{"formula": "a-Ga-Zn-O (cation ratio Ga:Zn = 1:1)", "case": "Zn atom (neighbours O at 1.95, 1.97, 2.00 and 2.04 Å; nearest metal Ga at 3.04 Å; 2.01 Å from the defect) at an O vacancy (charge +2; the missing O was bonded to 2 Ga and 1 Zn; nearest metals Ga at 1.6 Å, Ga at 2.0 Å, Zn at 2.0 Å, Zn at 3.0 Å and Zn at 3.4 Å)", "xc": "HSE06 ΔSCF on r²SCAN geometries", "remark": "not checked against measurements; a learned potential made the glass; includes a lasting rearrangement of the glass; without the cell's charged background, about 0.2 eV higher per unit of positive charge", "Zn 2p XPS binding energy shift vs. the mean over Zn atoms in the defect-free film [eV]": -0.02}
{"formula": "a-In-Zn-O (cation ratio In:Zn = 1:3)", "case": "Zn atom (neighbours O at 1.88, 1.93 and 1.94 Å; nearest metal Zn at 3.01 Å; 2.13 Å from the defect) at an O vacancy (charge +2; the missing O was bonded to 4 Zn; nearest metals Zn at 1.8 Å, Zn at 1.9 Å, Zn at 2.0 Å, Zn at 2.1 Å and Zn at 3.0 Å)", "xc": "HSE06 ΔSCF on r²SCAN geometries", "remark": "not checked against measurements; a learned potential made the glass; without the cell's charged background, about 0.2 eV higher per unit of positive charge", "Zn 2p XPS binding energy shift vs. the mean over Zn atoms in the defect-free film [eV]": 0.96}
{"formula": "a-Ga-Zn-O (cation ratio Ga:Zn = 2:1)", "case": "Zn atom (neighbours O at 1.86, 2.00, 2.09 and 2.29 Å; nearest metal Ga at 2.85 Å; 3.85 Å from the defect) at an O vacancy (charge +2; the missing O was bonded to 2 Ga and 2 Zn; nearest metals Ga at 2.1 Å, Ga at 2.3 Å, Zn at 2.4 Å, Zn at 2.7 Å and Ga at 3.6 Å)", "xc": "r²SCAN ΔSCF", "remark": "not checked against measurements; a learned potential made the glass; without the cell's charged background, about 0.2 eV higher per unit of positive charge", "Zn 2p XPS binding energy shift vs. the mean over Zn atoms in the defect-free film [eV]": 0.25}
{"formula": "non-crystalline In–Ga–Zn oxide with [In]:[Ga]:[Zn] = 5:1:6", "case": "Zn atom (neighbours O at 1.97, 1.99 and 2.05 Å; H at 1.64 Å; nearest metal Zn at 2.83 Å; 1.64 Å from the defect) at interstitial H (charge -1; as H on metal; nearest metals Zn at 1.6 Å, In at 2.0 Å, In at 3.3 Å, In at 3.3 Å and Zn at 3.4 Å)", "xc": "r²SCAN ΔSCF", "remark": "not checked against measurements; a learned potential made the glass; usually not the lowest form at this charge; without the cell's charged background, about 0.2 eV higher per unit of positive charge", "Zn 2p XPS binding energy shift vs. the mean over Zn atoms in the defect-free film [eV]": -0.30}
{"formula": "amorphous In-Ga-Zn oxide (In:Ga:Zn = 1:3:6)", "case": "Zn atom (neighbours O at 1.92, 2.09 and 2.15 Å; H at 1.62 Å; nearest metal Ga at 2.85 Å; 1.62 Å from the defect) at an O vacancy holding one H (charge -1; as H on metal; the missing O was bonded to 3 In and 1 Zn; nearest metals In at 2.1 Å, Zn at 2.3 Å, In at 2.4 Å, In at 2.4 Å and In at 3.1 Å)", "xc": "LAK ΔSCF on r²SCAN geometries", "remark": "not checked against measurements; a learned potential made the glass; it may ionize in a larger cell; metals trap two of the electrons, and in HSE06 such forms are almost never as stable as charge +1; without the cell's charged background, about 0.2 eV higher per unit of positive charge", "Zn 2p XPS binding energy shift vs. the mean over Zn atoms in the defect-free film [eV]": 0.35}
{"formula": "a-In-Zn-O (cation ratio In:Zn = 1:5)", "case": "Zn atom (neighbours O at 1.92, 1.95, 1.97 and 2.13 Å; nearest metal Zn at 2.94 Å; 2.45 Å from the defect) at interstitial H (charge +1; as a hydroxyl; nearest metals Zn at 2.4 Å, Zn at 2.4 Å, Zn at 2.5 Å, Zn at 2.8 Å and Zn at 2.8 Å)", "xc": "r²SCAN ΔSCF", "remark": "not checked against measurements; a learned potential made the glass; without the cell's charged background, about 0.2 eV higher per unit of positive charge", "Zn 2p XPS binding energy shift vs. the mean over Zn atoms in the defect-free film [eV]": -0.13}
{"formula": "amorphous In-Ga-Zn oxide (In:Ga:Zn = 2:1:3)", "case": "Zn atom (neighbours O at 1.94, 1.97, 2.10, 2.20 and 2.30 Å; nearest metal Zn at 2.48 Å), defect-free, quenched sample 4", "xc": "LAK ΔSCF on r²SCAN geometries", "remark": "not checked against measurements; a learned potential made the glass", "Zn 2p XPS binding energy shift vs. the mean over Zn atoms in the defect-free film [eV]": -0.29}
{"formula": "amorphous Al2O3 on amorphous InGaZn4O7", "case": "Zn atom (bonded to 3 O at 1.95 to 2.15 Å and 1 C at 2.13 Å; bonded to the added C; 2.0 Å into the amorphous InGaZn4O7 from the interface) at C on O's site with added H (charge 0; spin moment 1 μB; 1.4 Å into the amorphous InGaZn4O7 from the interface) in a stack", "xc": "r²SCAN ΔSCF on HSE06 geometries", "remark": "atoms' shifts narrowly missed their lab check; one small model of the interface; the mean of any spin-split line; includes a wider rearrangement of the stack; atoms move off their sites", "Zn 2p chemical shift from the average binding energy in the bulk-like region of the amorphous InGaZn4O7 in the absence of the defect [eV]": 0.14}